DFT results

Compound; Case; Method; Remark; Result
an extra Ir atom in amorphous GeSe2; charge -1, Fermi level at mid-gap, mean over cells' lowest sites; HSE06 on r2SCAN geometries; "not checked against measurements; a learned potential made the glass; the guest binds to a flaw of the glass in some cells"; solution energy relative to a free Ir atom -7.14 eV
fluorinated anatase TiO2(001), with 4.7 terminal F per nm², after replacing 4.7 O per nm² by 2 F each; reaction O(surface) + F2(g) → 2 F(surface) + 1/2 O2(g), 1.28 nm² cell; RPBE//r2SCAN+rVV10; "not checked against measurements; a rebuilt layer, which a real surface needn't reach"; mean reaction energy between zero coverage and this coverage -3.91 eV